Computed values

Formula; Case; Theory; Remark; Result
bare Co(0001); "surface Co atom (bonded to 9 Co, and to C of the adsorbate; level with the adsorbate-free surface's top heavy atom; one of 2 alike) beside reacted EtI (split into C2H5 (on Co) and I (on Co)), coverage 1.19 per nm²"; RPBE ΔSCF on r2SCAN+rVV10 geometries; "its lab check passed, but had no case like this; other products may be lower; about the mean of a spin-split line"; core-level Co 2p3/2 binding-energy shift (relative to the substrate's own line) -0.12 eV
clean Si-Co-Si trilayer-terminated CoSi2(111); "surface Co atom (bonded to 7 Si, and to Hf of the adsorbate; 0.6 Å below the adsorbate-free surface's top heavy atom; one of 3 alike) beside intact adsorbed Hf(NEtMe)4, adsorbed at a surface density of 0.91 × 10¹⁴ per cm²"; r2SCAN ΔSCF on r2SCAN+rVV10 geometries; its lab check passed, but had no case like this; "core-level Co 2p3/2 binding-energy shift (relative to the substrate's own line) -0.17 eV; initial-state part of the Co 2p3/2 shift (relative to the substrate's own line) -0.06 eV; final-state (screening) part of the Co 2p3/2 shift (relative to the substrate's own line) -0.11 eV"